crystal; case; method; remark; domain wall energy [mJ/m²]; mean barrier for the wall to move one step, held flat (with oxygen staying in its cation tetrahedron) [mJ/m²]
180-degree domain wall lying in (010) in ferroelectric Pca21 Hf0.982Si0.018O2; with the tetragonal pattern reversed and the polar layers in register, which is locally Pbca, one random arrangement of 168 sites; LDA on r2SCAN+rVV10 geometries; not checked against measurements; -41; 512